With LDA, we obtain for triclinic GaAlZn3CdAg2S8 in P1 an orientationally averaged effective hole mass (harmonic average) of 0.487 m_0.

With r²SCAN+D4, we obtain for trigonal Sr2SI2 in P-3m1 an orientationally averaged effective hole mass (harmonic average) of 0.772 m_0.

Calculations on monoclinic Zn3BeTe2S2 in C2 with PBEsol yield an orientationally averaged effective hole mass (harmonic average) of 0.330 m_0, a G_VRH of 33.09 GPa, a Young's modulus (Voigt–Reuss–Hill average) of 84.93 GPa, an ω_max(Γ) of the simulation cell of 522.1 1/cm, a ΔE_mix vs. I-42m BeZn3Te4 and I-42m BeZn3S4 of 38.23 meV atom⁻¹ and a ν (Hill average) of 0.283.

With PBEsol, we obtain for tetragonal AgScSr2F8 in I4/mmm (remark: doubtful) an orientationally averaged effective hole mass (harmonic average) of 5.794 m_0.

With v2-sregTM, we obtain for rhombohedral ZrBi2CaO6 in R3 (remark: doubtful) an orientationally averaged effective hole mass (harmonic average) of 3.109 m_0.

With r²SCAN+SOC, we obtain for trigonal Cs3F2Br in P-3m1 an orientationally averaged effective hole mass (harmonic average) of 2.402 m_0.

With PBEsol, we obtain for orthorhombic RbKGeAs2 in Ima2 an orientationally averaged effective hole mass (harmonic average) of 0.877 m_0, a G_VRH of 9.18 GPa, a Young's modulus (Voigt–Reuss–Hill average) of 23.99 GPa, an ω_max(Γ) of the simulation cell of 269.8 1/cm, a ΔE_mix vs. Ibam Rb2GeAs2 and Ibam K2GeAs2 of 2.626 meV atom⁻¹ and a ν (Hill average) of 0.306.

With r²SCAN, we obtain for tetragonal CaRbCsI4 in I4mm an orientationally averaged effective hole mass (harmonic average) of 1.711 m_0.

Calculations on Cs2Li2SeTe in P4mm with AM05 yield an orientationally averaged effective hole mass (harmonic average) of 0.837 m_0.

With HSE06, we obtain for KGeO6I in P312 (remark: doubtful) an orientationally averaged effective hole mass (harmonic average) of 4.577 m_0.

Calculations on Li2RbPS4 in I-42m with SOGGA yield an orientationally averaged effective hole mass (harmonic average) of 2.023 m_0, a G_VRH of 15.12 GPa, a Young's modulus (Voigt–Reuss–Hill average) of 39.03 GPa, an elastic stiffness constant C11 of 57.92 GPa and an elastic stiffness constant C12 of 30.50 GPa.

With PBEsol, we obtain for tetragonal TiZrBa2N4 in P4mm an orientationally averaged effective hole mass (harmonic average) of 0.458 m_0, a G_VRH of 44.70 GPa, a Young's modulus (Voigt–Reuss–Hill average) of 118.1 GPa, an elastic stiffness constant C11 of 178.0 GPa and an elastic stiffness constant C12 of 122.7 GPa.

With r²SCAN, we obtain for rhombohedral Mg4Te7O in R3 an orientationally averaged effective hole mass (harmonic average) of 0.457 m_0.

Calculations on rhombohedral ZnCd4SeTe4 in R3m with WC yield an orientationally averaged effective hole mass (harmonic average) of 0.155 m_0.

Calculations on PbMg3SeTe3 in Pmm2 with r²SCAN+rVV10 yield an orientationally averaged effective hole mass (harmonic average) of 0.722 m_0.

With r²SCAN, we obtain for orthorhombic Mg2CaTe3 in Cmcm an orientationally averaged effective hole mass (harmonic average) of 0.356 m_0.

With LDA, we obtain for orthorhombic CdCaBaTe3 in Cmcm an orientationally averaged effective hole mass (harmonic average) of 0.373 m_0.

With PBEsol+U, we obtain for rhombohedral Zn2CdBeS4 in R3m an orientationally averaged effective hole mass (harmonic average) of 0.577 m_0.

With r²SCAN, we obtain for tetragonal TiTlAuAg2Se4 in P-42m an orientationally averaged effective hole mass (harmonic average) of 0.547 m_0.

With rVV10, we obtain for triclinic Ga3InTe4I4 in P1 an orientationally averaged effective hole mass (harmonic average) of 0.318 m_0, a G_VRH of 8.34 GPa, a Young's modulus (Voigt–Reuss–Hill average) of 21.68 GPa, an ω_max(Γ) of the simulation cell of 225.2 1/cm, a ΔE_mix vs. C2/m InTeI and C2/m GaTeI of 4.789 meV atom⁻¹ and a ν (Hill average) of 0.300.

With PBEsol, we obtain for SrYAuSTe2 in Cmcm an orientationally averaged effective hole mass (harmonic average) of 0.231 m_0, a G_VRH of 29.06 GPa, a Young's modulus (Voigt–Reuss–Hill average) of 73.55 GPa, a ν (Hill average) of 0.265 and a speed of sound (longitudinal, polycrystalline) of 3.622 km/s.

Calculations on monoclinic AlNO4 in P2_1 with PBEsol+D3(BJ) yield an orientationally averaged effective hole mass (harmonic average) of 3.564 m_0.

With PBEsol, we obtain for tetragonal ZrGa2ZnN4 in I-4 (remark: doubtful) an orientationally averaged effective hole mass (harmonic average) of 1.047 m_0.

With SOGGA, we obtain for orthorhombic AuC2N3 in Cmcm (remark: doubtful) an orientationally averaged effective hole mass (harmonic average) of 0.787 m_0.